Computed values

GeSi15C16 [Pmm2, orthorhombic] by r2SCAN+rVV10 → elastic shear modulus 200 GPa, E 464 GPa
NaCaZrNbO6 [P21, monoclinic] by r2SCAN → elastic shear modulus 86 GPa, E 215 GPa
La2Hg5Sn3 [Cmmm] by r2SCAN → elastic shear modulus 16 GPa, E 44 GPa
Hg9Cd11Te4S16 [P-4, tetragonal] by r2SCAN+rVV10 → elastic shear modulus 15 GPa, E 40 GPa
NaCd2ScHf2S8 [P2221, orthorhombic] by r2SCAN+rVV10 → elastic shear modulus 23 GPa, E 61 GPa
Sc8RuPd5Cu2 [P4/nmm, tetragonal] by r2SCAN → elastic shear modulus 44 GPa, E 117 GPa
CoRuP2 [P21, monoclinic] by r2SCAN → elastic shear modulus 112 GPa, E 286 GPa
Na2La2Ti2SiO10 [I4/mmm] by r2SCAN → elastic shear modulus 69 GPa, E 177 GPa
Cs3SbO3 [P213, cubic] by r2SCAN+rVV10 → elastic shear modulus 8 GPa, E 22 GPa
Be2Si2AsP3 [C2, monoclinic] by r2SCAN → elastic shear modulus 73 GPa, E 175 GPa
SnSe2 [Fd-3m, cubic] by r2SCAN+rVV10 → elastic shear modulus 25 GPa, E 62 GPa
Zr4AlC2 [Cmcm, orthorhombic] by r2SCAN → elastic shear modulus 101 GPa, E 247 GPa
TlZr2AsSe2 [P-3m1, trigonal] by r2SCAN+rVV10 → elastic shear modulus 33 GPa, E 85 GPa
MgGa2Te4 [I-4, tetragonal] by r2SCAN → elastic shear modulus 17 GPa, E 42 GPa
KNbO2 [P63/mmc, hexagonal] by r2SCAN+rVV10 → elastic shear modulus 101 GPa, E 250 GPa
BaCu2Ga [R-3m, rhombohedral] by PBEsol → elastic shear modulus 23 GPa, E 61 GPa
KNb8O14 [P-3m1, trigonal] by r2SCAN → elastic shear modulus 107 GPa, E 275 GPa
B37N35 [Pm, monoclinic] by r2SCAN → elastic shear modulus 85 GPa, E 205 GPa
MoTeSe [P63mc, hexagonal] by r2SCAN+rVV10 → elastic shear modulus 33 GPa, E 80 GPa
PtSbTe [P213, cubic] by r2SCAN → elastic shear modulus 43 GPa, E 113 GPa
Rh7Ga2As3 [R-3m, rhombohedral] by r2SCAN+rVV10 → elastic shear modulus 60 GPa, E 164 GPa
BaCN2 [Pa-3, cubic] by r2SCAN+rVV10 → elastic shear modulus 14 GPa, E 39 GPa
Ga2Al4O9 [P-3c1] by r2SCAN → elastic shear modulus 140 GPa, E 354 GPa
MnCo6B3 [P63mc, hexagonal] by r2SCAN → elastic shear modulus 93 GPa, E 247 GPa
K2PbSnBr2Cl4 [P1, triclinic] by r2SCAN+rVV10 → elastic shear modulus 6 GPa, E 16 GPa
Ba2ScIrO3 [Cmcm, orthorhombic] by r2SCAN → elastic shear modulus 45 GPa, E 114 GPa
Rh2WO6 [P42/mnm, tetragonal] by r2SCAN+U → elastic shear modulus 92 GPa, E 246 GPa
PbFe7(SO4)8(OH)7·H2O [P1, triclinic] by r2SCAN+U+rVV10 → elastic shear modulus 36 GPa, E 91 GPa
NaCa4B3N6 [R-3m, rhombohedral] by r2SCAN → elastic shear modulus 48 GPa, E 124 GPa
Ba7Ca8Ni(O2)16 [P1, triclinic] by r2SCAN → elastic shear modulus 36 GPa, E 95 GPa
RbSc10O3 [R3m, rhombohedral] by r2SCAN → elastic shear modulus 47 GPa, E 116 GPa
LuSc2WRu4 [Fd-3m, cubic] by r2SCAN → elastic shear modulus 92 GPa, E 236 GPa